Calculated properties

## trigonal CaBi2O6 (P-31m)
DFT-r2SCAN results
density: 6.94 g/cm³
formation energy with respect to competing phases: 28 meV per atom
cohesive energy Ec: 4.11 eV per atom

## NaCaSbO4 (Pnma)
DFT-r2SCAN results
density: 4.68 g/cm³
formation energy with respect to competing phases: -3 meV per atom
cohesive energy Ec: 4.69 eV per atom

## orthorhombic Ba4Sb2Te (Pbam)
r2SCAN+rVV10 results
density: 4.80 g/cm³
formation energy with respect to competing phases: 157 meV per atom
cohesive energy Ec: 3.85 eV per atom

## cubic CaTh3CN3 (Pm-3m)
HSEsol results
density: 9.64 g/cm³
formation energy with respect to competing phases: 50 meV per atom

## tetragonal SrGe2 (strontium digermanide) (I4_1/amd)
DFT-r2SCAN results
density: 5.07 g/cm³
cohesive energy Ec: 3.72 eV per atom
density of states at the Fermi energy: 0.363 per eV per atom

## orthorhombic Zr15N16 (Pmma)
DFT-r2SCAN results
density: 6.88 g/cm³
formation energy with respect to competing phases: 31 meV per atom
cohesive energy Ec: 7.11 eV per atom
density of states at the Fermi energy: 0.23 per eV per atom

## gamma-MnS (P63mc)
DFT-r2SCAN results
density: 3.38 g/cm³
formation energy with respect to competing phases: -96 meV per atom
cohesive energy Ec: 4.20 eV per atom
experimental value: density 3.248 g/cm³ (wurtzite); MnS (Fm-3m): cohesive energy 4.03 eV per atom

## orthorhombic Cs4PtTe (Pmn2_1)
r2SCAN+rVV10 results
density: 5.33 g/cm³
cohesive energy Ec: 2.62 eV per atom

## orthorhombic Be2In3Al2Si2N9 (Pna2_1)
DFT-r2SCAN results
density: 5.12 g/cm³
formation energy with respect to competing phases: 44 meV per atom
cohesive energy Ec: 5.10 eV per atom

## SrMgCdP2 (P21/c)
DFT-PBEsol results
density: 4.16 g/cm³
formation energy with respect to competing phases: -10 meV per atom

## monoclinic Mg2HfZr4TiN8 (C2/m)
DFT-r2SCAN results
density: 6.92 g/cm³
formation energy with respect to competing phases: 23 meV per atom
cohesive energy Ec: 6.51 eV per atom
density of states at the Fermi energy: 0.18 per eV per atom

## monoclinic NbSiP (C2/m)
DFT-r2SCAN results
density: 5.02 g/cm³
formation energy with respect to competing phases: 312 meV per atom
cohesive energy Ec: 5.25 eV per atom
density of states at the Fermi energy: 0.26 per eV per atom

## hexagonal Sc3Zr2B8Bi2 (P-6m2)
DFT-r2SCAN results
density: 6.53 g/cm³
formation energy with respect to competing phases: 85 meV per atom
cohesive energy Ec: 5.99 eV per atom
density of states at the Fermi energy: 0.32 per eV per atom

## triclinic Mg2WMo5Se8 (P1)
DFT-r2SCAN results
density: 6.67 g/cm³
formation energy with respect to competing phases: 39 meV per atom
cohesive energy Ec: 4.49 eV per atom

## Nb4C3 (Pm-3m)
DFT-r2SCAN results
density: 7.69 g/cm³
cohesive energy Ec: 7.44 eV per atom
density of states at the Fermi energy: 0.605 per eV per atom

## rhombohedral Sc2Fe3Ir (R-3m)
DFT-r2SCAN results
density: 8.14 g/cm³
formation energy with respect to competing phases: -21 meV per atom
cohesive energy Ec: 5.33 eV per atom
density of states at the Fermi energy: 0.38 per eV per atom

## spinel mercury indium sulfide
DFT-r2SCAN results
density: 5.66 g/cm³
formation energy with respect to competing phases: -27 meV per atom
cohesive energy Ec: 3.08 eV per atom
experimental value: density 5.79 g/cm³ (spinel, directly measured density)

## cubic HfFe7Co16Sn7P (F-43m)
DFT-r2SCAN results
density: 9.32 g/cm³
formation energy with respect to competing phases: 104 meV per atom
cohesive energy Ec: 4.50 eV per atom
density of states at the Fermi energy: 0.18 per eV per atom

## rhombohedral Y2Zr5N8 (R-3m)
DFT-r2SCAN results
density: 6.39 g/cm³
formation energy with respect to competing phases: 112 meV per atom
cohesive energy Ec: 6.81 eV per atom
density of states at the Fermi energy: 0.11 per eV per atom

## C54 TiGe2 (Fddd)
r2SCAN+rVV10 results
density: 6.82 g/cm³
formation energy with respect to competing phases: 23 meV per atom
cohesive energy Ec: 4.78 eV per atom
density of states at the Fermi energy: 0.33 per eV per atom
experimental value: density 6.69 g/cm³ (TiSi2 type, X-ray)

## trigonal NiPt4Te8 (P3m1)
r2SCAN+rVV10 results
density: 10.09 g/cm³
cohesive energy Ec: 4.12 eV per atom
density of states at the Fermi energy: 0.424 per eV per atom

## monoclinic NaW2Si5P7 (P2/m)
DFT-r2SCAN results
density: 4.27 g/cm³
cohesive energy Ec: 4.55 eV per atom

## tetragonal Ta2Ru4SnGe (P4/mmm)
DFT-r2SCAN results
density: 12.98 g/cm³
formation energy with respect to competing phases: 27 meV per atom
cohesive energy Ec: 6.40 eV per atom
density of states at the Fermi energy: 0.44 per eV per atom

## CaCu3V4O12 (Im-3)
DFT-r2SCAN results
density: 5.43 g/cm³
formation energy with respect to competing phases: 28 meV per atom
cohesive energy Ec: 5.53 eV per atom
density of states at the Fermi energy: 0.30 per eV per atom